Calculated properties

The reaction O-H* + Ru(tmm)(CO)3 → O-Ru(CO)3(tmm·H)* (Ru(tmm)(CO)3 = tricarbonyl(trimethylenemethane)ruthenium) at a full inhibitor layer of ethanol (bound by EtOH + OH* → C2H5O* + H2O; 3.4 per nm²) on native oxide of molybdenum, modeled as amorphous MoO₃ with 4.1 OH per nm² (1.46 nm² cell) was studied in rev-vdW-DF2//r²SCAN+rVV10 (remark: not checked against measurements; from a constrained structure, not a true saddle; one patch of a glass that a learned potential made), where its ETS relative to the separated reactants equals 0.22 eV, its energy barrier with respect to the adsorbed state equals 0.79 eV and its shift of the transition-state energy by the inhibitor, inhibited less uninhibited surface, each at its best site equals 0.04 eV.